Simulation summary

According to GGA-PBEsol, substitutional K on the Ba site (K(Ba)) in BaMnAl3 in Pm-3m (1-in-8 replacement) has a D(E) averaged from about 0.4 eV below to about 0.4 eV above EF of 0.443 states/eV per atom. According to r2SCAN meta-GGA, O substituting for N (site 2 of 4) in Ti4Hf3C3N4 in I4mm (25% O) has a D(E) averaged from about 0.4 eV below to about 0.4 eV above EF of 0.332 states/eV per atom. According to BEEF-vdW, substitutional Pt on the Au site (Pt(Au)) (next to 2 Au and 10 Cu) in Au3Cu13 in Amm2 (1-in-6 replacement) has a D(E) averaged from about 0.4 eV below to about 0.4 eV above EF of 0.289 states/eV per atom. At the GGA-PBEsol level, substitutional Ag on the Cu site (Ag(Cu)) in CuAl5 in P-3m1 (1-in-4 replacement) shows a D(E) averaged from about 0.4 eV below to about 0.4 eV above EF of 0.401 states/eV per atom. At the r²SCAN+rVV10 level, a neutral Co-on-Fe antisite (Co(Fe)) (site 1 of 3) in Fe14CoPt in Pm-3m (32-atom supercell) shows a D(E) averaged from about 0.4 eV below to about 0.4 eV above EF of 0.537 states/eV per atom, a spin polarization near EF of -49.75 %, a net μ_spin per cell of 79.22 Bohr magnetons and a maximum spin magnetic moment on a single atom of 2.925 Bohr magnetons. According to HSE06 hybrid DFT, a neutral Ge-on-Ti antisite (Ge(Ti)) in Hf3Ti3Ge2Si in P31m (27-atom supercell) has a D(E) averaged from about 0.4 eV below to about 0.4 eV above EF of 0.400 states/eV per atom. At the GGA-PBEsol level, aluminum-site bismuth (site 1 of 2) in rhombohedral Al4Zr2C5 in R-3m, No. 166 (1 of 12 replaced) shows a D(E) averaged from about 0.4 eV below to about 0.4 eV above EF of 0.087 states/eV per atom. At the GGA-PBEsol level, a neutral vacant In site (Va(In)) in Sr3Pd7In2 in C2/m (36-atom supercell) shows a D(E) averaged from about 0.4 eV below to about 0.4 eV above EF of 0.432 states/eV per atom.